{"compound": "zirconium(III) nitride", "space_group": "Fm3̄m, #225", "system": "phosphorus interstitial, ground-state configuration, P kicks out N and occupies its site, 1 N neighbours, host N off lattice sites, μ_P from P2(g)", "method": "DFT-r2SCAN", "remark": "not checked against measurements", "solution energy (without zero-point energy) [eV]": 4.74, "solution energy (with zero-point energy) [eV]": 4.80}
{"compound": "niobium(III) nitride", "space_group": "P6̄m2, #187", "system": "substitutional titanium on the niobium site, Δμi ≤ 0 and vacancy E_f ≥ 0 as the only bounds on the rich limits, no limits from other compounds", "method": "PBEsol on r²SCAN geometries", "remark": "not checked against measurements", "solution energy (Nb-rich, Ti from bulk Ti) [eV]": -0.64, "solution energy (N-rich, Ti from bulk Ti) [eV]": -3.30}
{"compound": "B interstitial in a-ZrB₂", "system": "relaxed from the largest voids, site-averaged", "method": "PBEsol on r²SCAN geometries", "remark": "not checked against measurements; a learned potential made the glass", "solution energy (against bulk B) [eV]": -0.54}
{"compound": "TiTaN₂", "space_group": "I4₁/amd, #141", "system": "substitutional rhodium on the titanium site, alloy with an ordered atomic arrangement", "method": "optB86b-vdW on r²SCAN geometries", "remark": "not checked against measurements", "solution energy (against bulk Rh and bulk Ti) [eV]": 4.80}